{"formula": "α-cristobalite SiO2(101) with 4.9 single silanols per nm²", "case": "band of the antisymmetric C-H stretch of CH3 bonded to Si (6 modes per cell) at the reacting site before the step O-SiMe3* + SiH(NMe2)3 → O-SiH(NMe2)2* + SiMe3(NMe2) (earlier: SiMe3(NMe2) binds at O-H and loses NMe2 as HNMe2), 1.6 nm² cell", "xc": "rev-vdW-DF2", "remark": "such values missed their lab check in r2SCAN+rVV10", "harmonic wavenumber (intensity-weighted mean) [cm-1]": 3010}